YAuZnIn (F-43m) by r2SCAN meta-GGA -> ε″ (interband, 3 eV) 10, ε″ (interband, 5 eV) 6.0
Ca3Pd3Al8 (C2/m) by r2SCAN meta-GGA -> ε″ (interband, 0.5 eV) 52, ε″ (interband, 0.75 eV) 46, ε″ (interband, 1 eV) 40, ε″ (interband, 1.25 eV) 37, ε″ (interband, 1.5 eV) 32, ε″ (interband, 2 eV) 22
Ca2NiAuN (P4/mmm) by r2SCAN meta-GGA -> ε″ (interband, 0.5 eV) 40, ε″ (interband, 0.75 eV) 24, ε″ (interband, 1 eV) 13, ε″ (interband, 1.25 eV) 10, ε″ (interband, 1.5 eV) 11, ε″ (interband, 2 eV) 12
Sc5CoRu4 (P4/mmm) by r2SCAN meta-GGA -> ε″ (interband, 3 eV) 14, ε″ (interband, 5 eV) 12
TiPtCu2 (P2_1/m, No. 11) by r2SCAN meta-GGA -> ε″ (interband, 3 eV) 17, ε″ (interband, 5 eV) 8.2
ZrNb2Mo (P4/mmm) by r2SCAN meta-GGA -> ε″ (interband, 3 eV) 18, ε″ (interband, 5 eV) 16
La2Pd4CuGe3 (P-4m2, No. 115) by r2SCAN meta-GGA -> ε″ (interband, 3 eV) 7.9, ε″ (interband, 5 eV) 6.8
Sr4InSnN2 (Amm2) by r²SCAN+rVV10 -> ε″ (interband, 3 eV) 9.6, ε″ (interband, 5 eV) 4.1
Sr2Pt6SiP (R-3m, No. 166) by r2SCAN meta-GGA -> ε″ (interband, 0.5 eV) 59, ε″ (interband, 0.75 eV) 46, ε″ (interband, 1 eV) 22, ε″ (interband, 1.25 eV) 12, ε″ (interband, 1.5 eV) 14, ε″ (interband, 2 eV) 17
SrRhGe2 (Cmcm) by r2SCAN meta-GGA -> ε″ (interband, 3 eV) 7.0, ε″ (interband, 5 eV) 6.0
SrMgAl (C2/m, No. 12) by r2SCAN meta-GGA -> ε″ (interband, 0.5 eV) 38, ε″ (interband, 0.75 eV) 36, ε″ (interband, 1 eV) 29, ε″ (interband, 1.25 eV) 28, ε″ (interband, 1.5 eV) 25, ε″ (interband, 2 eV) 18
HfVB3 (Cmcm) by r2SCAN meta-GGA -> ε″ (interband, 0.5 eV) 65, ε″ (interband, 0.75 eV) 44, ε″ (interband, 1 eV) 36, ε″ (interband, 1.25 eV) 31, ε″ (interband, 1.5 eV) 27, ε″ (interband, 2 eV) 21
SrCo4Al8 (I4/mmm, No. 139) by r2SCAN meta-GGA -> ε″ (interband, 3 eV) 19, ε″ (interband, 5 eV) 11
NbV3Cr4 (P4/mmm, No. 123) by r2SCAN meta-GGA -> ε″ (interband, 0.5 eV) 54, ε″ (interband, 0.75 eV) 17, ε″ (interband, 1 eV) 13, ε″ (interband, 1.25 eV) 11, ε″ (interband, 1.5 eV) 12, ε″ (interband, 2 eV) 24
TiVMoCo (F-43m, No. 216) by r2SCAN meta-GGA -> ε″ (interband, 3 eV) 26, ε″ (interband, 5 eV) 13
Fe3Ir (P2/m, No. 10) by r2SCAN meta-GGA -> ε″ (interband, 3 eV) 16, ε″ (interband, 5 eV) 7.4